We ran r2SCAN+rVV10 with HSE06 band edges on the monolayer BiOI/IrO₂ (110) interface (remark: the sheet didn't stay whole; this method failed a lab check: a barrier's change between two contacts, against spectra) and found that its n-type Schottky barrier height is -0.068 eV.
When an a-Ba₀.₈Zr₀.₂O₁.₂/InGaAs₂ gate stack is calculated with r2SCAN with hybrid band edges (remark: a learned potential made the glass; this method failed its lab check), the conduction band offset (Ba₀.₈Zr₀.₂O₁.₂ relative to InGaAs₂) is 2.228 eV.
We ran r2SCAN+rVV10 with HSE06 band edges on Mo₂C (010) on BaSi₂O₅ (100) (remark: this method failed a lab check: a barrier's change between two metals on one substrate) and found that its n-type Schottky barrier height is 1.07 eV and its p-type Schottky barrier height is 5.60 eV.
When a PtSn₂ contact to InAlAs₂ (001) is calculated with r2SCAN with HSE06 band edges (remark: this method failed its lab check), the n-type Schottky barrier height is 0.57 eV and the p-type Schottky barrier height is 0.79 eV.
We ran r2SCAN with HSE06 band edges on a PdSi contact to β-Ga₂O₃ (100) (remark: this method failed its lab check) and found that its n-type Schottky barrier height is 0.00 eV.
When TiAl (110) on InSb (100) is calculated with r2SCAN+rVV10 with HSE06 band edges (remark: this method failed a lab check: a barrier's change between two metals on one substrate), the n-type Schottky barrier height is 0.04 eV and the p-type Schottky barrier height is 0.02 eV.
When the monolayer PbI₂/Cu₃Au (111) interface is calculated with r2SCAN+rVV10 with HSE06 band edges (remark: this method failed a lab check: a barrier's change between two contacts, against spectra), the n-type Schottky barrier height is -0.139 eV.
When the monolayer BiOCl/Cu (100) interface is calculated with r2SCAN+rVV10 with HSE06 band edges (remark: this method failed a lab check: a barrier's change between two contacts, against spectra), the n-type Schottky barrier height is -0.46 eV.